Simulation summary

Calculations on Mg2NbN3 (space group Cmcm) with DD-r2SCANH with spin-orbit coupling yield a calculated band gap of 3.0 eV.
With DFT-HSE06, we obtain for Sr2ScO3I (space group P4/nmm) a calculated band gap of 5.0 eV.